Compound & System & Method & Remark & Result \\
\hline
NH$_2$/NH$_3$-terminated AlN(0001) (3:1, one ligand on every top Al) after NH$_2$-to-Cl exchange at 3.0 sites/nm² & 1.00 nm² surface cell & r2SCAN+rVV10 & the polar slab has an unscreened field & mean Bader charge of added Cl bonded to 1 Al -0.83 e; mean length of the Cl-Al bonds formed by added Cl with Al coordination number 1 2.200 angstrom \\
rearranged configuration of clean monoclinic HfO$_2$(001) after HBr adsorption at 8.5 molecules/nm² & 1.05 nm² surface cell & r2SCAN+rVV10 & a rebuilt layer, which a real surface needn't reach & mean Bader charge of added Br bonded to 1 Hf -0.61 e; mean length of the Br-Hf bonds formed by added Br with Hf coordination number 1 2.610 angstrom \\
β-Si$_3$N$_4$(0001) with surface densities of 6.0 nm⁻² NH$_2$ and 6.0 nm⁻² NH, following replacement of 2.0 nm⁻² NH$_2$ with Br & 1.50 nm² surface cell & r2SCAN+rVV10 & - & mean Bader charge of added Br bonded to 1 Si -0.75 e; mean length of the Br-Si bonds formed by added Br with Si coordination number 1 2.286 angstrom \\